DFT results

According to vdW-DF, C4H12Cl2CoN20 (P4nc) (at 16 GPa) has a calculated band gap of 0.77 eV.
At the LDA level, Ti4MgSiC2 (P-6m2) shows an E_form of -0.69 eV/atom.
According to PBEsol+SOC, Rb2UBr6 (Fm-3m) (+4.5% biaxial strain in the (001) plane, other dimensions held) (remark: doubtful) has a density of electronic states g(E) within roughly 0.2 eV on either side of the Fermi level of 0.702 states/eV per atom.
At the GGA-PBEsol level, Rb2NaFeH6 (P-3m1) shows an average volume per atom of 16.8 Å3/atom.
According to GGA-PBEsol, Co4Cu3 (I4/mmm) (under uniaxial strain of -3% in the [100] direction) has a net magnetization of 0.85 μB per atom.
At the SevenNet-l3i5 (machine-learned potential) level, Cs4F3Br (Pmmm) shows an E_form of -2.42 eV/atom.
According to HSE, Hf2TiSiO8 (Cmm2) (-3% biaxial strain in the (001) plane) has a calculated band gap of 3.90 eV.
According to GGA-PBEsol, Zr2NbRh2 (Immm) (at the lattice parameters of Zr2NbCo2) has a θ_D from elastic constants of 308.6 K.